Simulation summary

Q: What does VASP (r²SCAN) give for GaAs doped with Ge to 1×10¹³ cm⁻³ at a strain of +0.6%?
A: The binding energy is 24.7 meV, the rms radius is 3.82 nm and the freeze-out temperature is 32.9 K.

Q: What does GW (G0W0@r²SCAN) give for Sc<sub>2</sub>O<sub>2</sub>S (space group P6<sub>3</sub>/mmc) (start: r²SCAN)?
A: The computed band gap is 3.87 eV.

Q: What does DFT (r2SCAN) give for BaLa2Cu6 (space group P6/mmm)?
A: The volume is 21.7 Å³ per atom.

Q: What does our DFT code (PBEsol) give for TiN: the TiN(001) surface with 3 Al added and 1 N removed, structure c790da?
A: The energy from the start is 0.26 eV.

Task: estimate the r²SCAN+rVV10 result for Be(OH)<sub>2</sub> (space group Aea2).
Answer: density 2.18 g/cm³, energy above competing phases 30 meV/atom and cohesive energy 4.68 eV/atom
Experiment gives Be(OH)2 (P212121) a cohesive energy of 517.98 kcal/mol (single crystal, atomization enthalpy at 298.15 K). Experiment gives Be(OH)2 (α) a density of 1.92 g/cm³.

Q: What does VASP (PBE) give for a 20-µm-thick 4H-BP layer with a doping concentration of 4 × 10¹⁵ cm⁻³?
A: The breakdown voltage is 755 V, the peak field at breakdown is 1.06 MV/cm and the field at which electrons ionise 10⁴ times per cm is 1.26 MV/cm.

Q: What does r²SCAN+rVV10 give for LaRu<sub>2</sub>Ga<sub>2</sub>B (space group P4/mmm)?
A: The energy of formation is -0.68 eV per atom.

Task: estimate the r²SCAN+rVV10 result for BaCuAu(0001) surface (space group P6<sub>3</sub>/mmc).
Answer: work function 2.14 eV

Task: estimate the r²SCAN+rVV10 result for ScInTe<sub>2</sub> (space group P-3m1).
Answer: volume 30.7 Å³ per atom

Q: What does DFT (PBE) give for BaPt(11-21) surface (space group P-6m2)?
A: The work function is 2.06 eV.

Q: What does hybrid DFT (HSE06) give for Ca<sub>11</sub>Te<sub>9</sub>Cl<sub>4</sub> (space group R-3m)?
A: The computed band gap is 2.59 eV.

Task: estimate the DFT (PBEsol) result for AgScSn<sub>2</sub>S<sub>6</sub> (space group C2/m).
Answer: density 4.38 g/cm³

Q: What does DFT (r2SCAN) give for WMoSi<sub>3</sub> (space group P4/nmm)?
A: The net moment is 0.00 μB per atom.

Task: estimate the DFT (r2SCAN) result for Dy<sub>2</sub>Ru<sub>3</sub>Ge<sub>5</sub> (space group P4/mnc).
Answer: density 9.58 g/cm³, energy above competing phases 8 meV/atom and states at Fermi level 0.29 per eV per atom

Task: estimate the VASP (PBEsol, Makov-Payne) result for the 2Sn–vacancy complex in polar HfO<sub>2</sub> (four-coordinated vacancy site, Δμ(O) = −2 eV) (remark: Fermi level 2 eV below the conduction edge).
Answer: formation energy 2.77 eV

Task: estimate the a fit to the RPA's screening (on r²SCAN's bands) result for βII-Li<sub>3</sub>VO<sub>4</sub>.
Answer: inverse range of the screening 1.35 Å⁻¹

Q: What does DFT (r2SCAN) give for the Br–Si<sub>3</sub>–CH₃ slab at +1% strain with electron doping of 1.9×10¹³ cm⁻²?
A: The Stark shift of the gap is 24 meV and the capacitance-equivalent thickness is 1.45 nm.

Task: estimate the r²SCAN+D4 result for YHS (space group P-6m2).
Answer: computed least direct gap 2.60 eV

Task: estimate the DFT (r2SCAN) result for tetragonal GeAs(101) surface.
Answer: surface energy 0.34 J/m²

Q: What does DFT (r2SCAN) give for Y<sub>2</sub>PdAg(211) surface (space group Fm-3m)?
A: The surface energy is 1.17 J/m².

Q: What does r²SCAN+rVV10 give for MgIBr (space group P-3m1)?
A: The volume is 30.4 Å³ per atom.

Task: estimate the r²SCAN+U, scaled to measurement result for carlfriesite (CaTe<sub>3</sub>O<sub>8</sub>).
Answer: energy of Mn²⁺'s emission from r2SCAN+U 2.17 eV

Q: What does our DFT code (r²SCAN) give for niobium-doped WS<sub>2</sub> containing 10 mol% MoS<sub>2</sub>, with a dopant concentration of 10^20.5 cm⁻³, after growth in 10^−2 bar of hydrogen at 800 °C and anion share 1 followed by annealing at 500 °C (remark: hydrogen from H2 or its compound with the anion, whichever gives it the lower chemical potential; an upper limit)?
A: The log10 of the compensating charge per cm³ is 12.

Task: estimate the RPBE result for the (0001) surface of ScMo2CN2 (space group P63/mmc).
Answer: adsorption energy of C by RPBE 3.64 eV